Calculated properties

| formula | symmetry | method | formation energy [eV per atom] |
|---|---|---|---|
| F4FeK | I4_1/a, tetragonal | r2SCAN+U | -2.8 |
| Ti2Sb | P63/mmc | GGA-PBEsol | -0.4 |